* CrWMo2Pt8 [I4/mmm]: PBEsol+SOC average DOS within approximately ±0.4 eV of the Fermi level 0.762 states/eV per atom, largest atomic spin magnetic moment 1.200 Bohr magnetons, highest atom-resolved orbital moment mL in absolute value 0.040 Bohr magnetons
* thortveitite-type zinc diphosphate: DFT-PBEsol formation enthalpy -2.03 eV/atom [experiment: Zn2P2O7 (C2/c): formation enthalpy = -600 kcal/mol (single crystal, 298.15 K)]
* Hf2S6Sn [C2/m]: r²SCAN+rVV10 mass density 5.409 g/cc, mean nearest-neighbour distance 2.527 Å, lattice parameter along the a axis 13.39 Å, cell parameter along the b axis 3.635 Å, c-axis length 8.731 Å, lattice parameter β (conventional cell) 105.1 deg
* BaO8PbTi3 [Cm]: DFT-HSE06 (remark: doubtful: the cell and its end members may not have kept one structure) mixing energy relative to Pb2Ti3O8 and Ba2Ti3O8 in the C2/m structure -13.35 meV/atom
* Naples yellow [C2/m]: SOGGA bulk elastic modulus 83 GPa
* NiRu5 [P4/mmm]: DFT-PBEsol formation enthalpy 0.14 eV/atom
* TlAsF6 [R-3m], on the lattice of TlSbF6: DFT-PBEsol lowest optical phonon frequency at Γ (imaginary shown as negative) 10.33 cm⁻¹, ⟨ε∞⟩ 2.284, directionally averaged long-wavelength refractive index 1.511, birefringence (ne − no) 0.031
* LiPtScSi [F-43m], (001) in-plane biaxial strain of +2%: DFT-r2SCAN E(ε) − E(0) 6.261 meV/atom, half-trace of the in-plane stress tensor (compression negative) 3.531 GPa
* Ge2NiPd2Ru [P-4m2], uniaxial [001] strain of +0.5%: DFT-HSE06 volume 14.3 Å^3/atom
* Br6MnPt [R-3]: DFT-r2SCAN volume 26.5 Å^3/atom
* B2CoNi2Sc [Cccm]: DFT-HSE06 volume 10.1 Å^3/atom
* Br3ClCsInRb2 [Pm], +1.6% biaxial strain in (001), no Poisson relaxation: DFT-r2SCAN E(ε) − E(0) 1.869 meV/atom, half-trace of the in-plane stress tensor (compression negative) 0.442 GPa
* ordered Cs0.5K0.5CuCdS2 [Cmm2]: DFT-HSE06 (remark: doubtful: the cell and its end members may not have kept one structure) mixing energy relative to CsCuCdS2 and KCuCdS2 in the Cmme structure 5.774 meV/atom
* HfPtS6Zr [P3m1]: HSE06+D3(BJ) volume 19.9 Å^3/atom
* L12 MnNi3 [Pm-3m], -2% uniaxial strain along [110]: DFT (LDA) magnetization M 1.21 μ_B/atom [experiment: unstrained MnNi3 (Cu3Au(L1_2) type, ordered, Pm-3m): saturation moment per atom = 1.1 μB (extrapolated to 0 K, highest reported value)]
* C2Ge6Si7Ta [Imm2]: DFT-PBEsol formation enthalpy 0.46 eV/atom